Within r2SCAN+rVV10, a short-circuited W(110)/HfO2(001)/W(110) capacitor with a polar Pca2_1 film (8 cation planes thick, bcc W strained to fit the film, abrupt single-domain model, polarization counted from cubic fluorite, with 1/2 O removed for each outermost cation at its top interface, polarized toward the top interface, at the interface that the polarization points toward) (remark: not checked against measurements; the film reconstructed here) is found to have an interfacial O–W contact density (O in the film, W in the electrode) of 5.1 per nm², a length of the shortest contact between oxygen in the film and tungsten in the electrode of 2.15 Å, a mean interfacial bond length between film O and electrode W of 2.20 Å, an interfacial Hf–W contact density (Hf in the film, W in the electrode) of 33.1 per nm², a length of the shortest contact between hafnium in the film and tungsten in the electrode of 2.70 Å and a mean interfacial bond length between film Hf and electrode W of 3.26 Å. Within r2SCAN+rVV10, a shorted capacitor of polar (Pca21) ZrO2 (001) between W(110) electrodes (8 cation planes thick, bcc W strained to fit the film, abrupt single-domain model, polarization counted from cubic fluorite, with 1 O added for each outermost cation at its top interface, polarized away from the top interface, at the interface that the polarization points toward) (remark: not checked against measurements) is found to have an interfacial O–W contact density (O in the film, W in the electrode) of 8.8 per nm², a length of the shortest contact between oxygen in the film and tungsten in the electrode of 1.99 Å, a mean interfacial bond length between film O and electrode W of 2.07 Å, an interfacial Zr–W contact density (Zr in the film, W in the electrode) of 28.8 per nm², a length of the shortest contact between zirconium in the film and tungsten in the electrode of 2.84 Å and a mean interfacial bond length between film Zr and electrode W of 3.26 Å. Within r2SCAN+rVV10, a shorted capacitor of polar (Pca21) Hf0.5Zr0.5O2 (001) between W(110) electrodes (8 cation planes thick, ordered alloy, bcc W strained to fit the film, abrupt single-domain model, polarization counted from cubic fluorite, with Ti in place of the metal of the electrode's first plane at its top interface, polarized away from the top interface, at the interface that the polarization points toward) (remark: not checked against measurements) is found to have an interfacial O–W contact density (O in the film, W in the electrode) of 8.8 per nm², a length of the shortest contact between oxygen in the film and tungsten in the electrode of 2.03 Å, a mean interfacial bond length between film O and electrode W of 2.10 Å, an interfacial Zr–W contact density (Zr in the film, W in the electrode) of 15.1 per nm², a length of the shortest contact between zirconium in the film and tungsten in the electrode of 2.80 Å and a mean interfacial bond length between film Zr and electrode W of 3.25 Å.